Calculated properties

## As4 Hg2 Si1 Sn1 in I-4, neutral Sn-site vacancy (V_Sn)
r2SCAN+rVV10 results
change of the net moment by a vacancy: 0.00 μB

## Ba3 Pt1 Zn2 in Pnma, neutral Pt-site vacancy (V_Pt)
DFT (r2SCAN) results
change of the net moment by a vacancy: 0.11 μB

## As1 K3 Se4 in Pnma, neutral Se-site vacancy (V_Se)
DFT (r2SCAN) results
change of the net moment by a vacancy: 0.00 μB

## Cd6 Si1 Te8 in F-43m, neutral Cd-site vacancy (V_Cd)
r2SCAN+rVV10 results
change of the net moment by a vacancy: 0.00 μB

## spinel ZnSc2S4, neutral S-site vacancy (V_S)
DFT (r2SCAN) results
change of the net moment by a vacancy: 0.00 μB

## As1 N3 Zn2 in Cmc21, neutral Zn-site vacancy (V_Zn)
DFT (r2SCAN) results
change of the net moment by a vacancy: 0.00 μB

## Ir1 O4 Sn1 in Cmmm, neutral O-site vacancy (V_O)
DFT (r2SCAN) results
change of the net moment by a vacancy: 0.92 μB

## CuPt-ordered GaAlAs2 in R3m, neutral Ga vacancy
DFT-PBEsol results
change of the net moment by a vacancy: 0.00 μB

## cadmium thiogallate (CdGa2S4), neutral Cd-site vacancy (V_Cd)
DFT (r2SCAN) results
change of the net moment by a vacancy: 0.00 μB

## Sc6AuZn5 in Cmmm, neutral Sc vacancy
DFT (r2SCAN) results
change of the net moment by a vacancy: 0.00 μB

## Ir1 O6 Sc2 in P42/mnm, neutral O-site vacancy (V_O)
DFT (r2SCAN) results
change of the net moment by a vacancy: 0.75 μB

## Al1 Ga1 N2 V4 in P-6m2, neutral Ga-site vacancy (v_Ga)
DFT (r2SCAN) results
change of the net moment by a vacancy: 0.08 μB

## Cd2 S4 Si1 in I-42m, neutral S-site vacancy (V_S)
hybrid DFT (HSE06) results
change of the net moment by a vacancy: 0.00 μB

## ordered Mg0.2Cd0.8Te in I-4, neutral Te-site vacancy (V_Te)
r2SCAN+rVV10 results
change of the net moment by a vacancy: 0.00 μB

## Ag1 Sc1 Se2 in P-3m1, neutral Se-site vacancy (V_Se)
hybrid DFT (HSE06) results
change of the net moment by a vacancy: 0.00 μB

## Cu1 Hg2 Te3 in Imm2, neutral Cu-site vacancy (V_Cu)
r2SCAN+rVV10 results
change of the net moment by a vacancy: 0.00 μB

## Ag8 Al4 Na1 in I4/mmm, neutral Al-site vacancy (V_Al)
DFT (r2SCAN) results
change of the net moment by a vacancy: 0.00 μB

## Pt3 Sn2 in Cmcm, neutral Sn-site vacancy (V_Sn)
DFT (r2SCAN) results
change of the net moment by a vacancy: 0.00 μB

## Fe3 Mn2 O24 P6 W1 in R3, neutral O-site vacancy (V_O)
r2SCAN+U results
change of the net moment by a vacancy: 0.00 μB

## Al2 La3 O7 in I4/mmm, neutral O-site vacancy (V_O)
DFT (r2SCAN) results
change of the net moment by a vacancy: 0.00 μB

## Mg1 Rh1 Ti1 in P4/nmm, neutral Rh-site vacancy (V_Rh)
DFT (r2SCAN) results
change of the net moment by a vacancy: 0.00 μB

## Ga3SiCN3 in Pm, neutral Ga vacancy
DFT (r2SCAN) results
change of the net moment by a vacancy: 3 μB

## Cd2 Cu1 In1 S4 in I-42m, neutral Cd-site vacancy (V_Cd)
DFT (r2SCAN) results
change of the net moment by a vacancy: 1.16 μB

## As1 Nb1 O5 in P4/n, neutral O-site vacancy (V_O)
DFT (r2SCAN) results
change of the net moment by a vacancy: 0.00 μB

## Al1 Cu3 Se4 in I-42m, neutral Cu-site vacancy (V_Cu)
DFT (r2SCAN) results
change of the net moment by a vacancy: 0.00 μB

## Ru2 Ta1 Ti1 in Fm-3m, neutral Ta-site vacancy (V_Ta)
DFT (r2SCAN) results
change of the net moment by a vacancy: 0.00 μB

## Nd11Ir4In9 in Cmmm, neutral Nd vacancy
DFT (r2SCAN) results
remark: 4f moments left out
change of the net moment by a vacancy: 0.00 μB

## Cu2 Ge1 S1 Te2 in Imm2, neutral S-site vacancy (V_S)
r2SCAN+rVV10 results
change of the net moment by a vacancy: 0.00 μB

## In1 Se2 in C2/m, neutral Se-site vacancy (V_Se)
r2SCAN+rVV10 results
change of the net moment by a vacancy: 0.00 μB

## MnFeTi2O6 in P1, neutral O vacancy
DFT (r2SCAN) results
change of the net moment by a vacancy: 0.00 μB

## LiInS2 (lithium indium disulfide) in R-3m, neutral S-site vacancy (V_S)
r2SCAN+rVV10 results
change of the net moment by a vacancy: 0.00 μB

## Bi3TiNbO9 (bismuth titanate niobate) in P21, neutral O-site vacancy (V_O)
DFT (r2SCAN) results
change of the net moment by a vacancy: 0.00 μB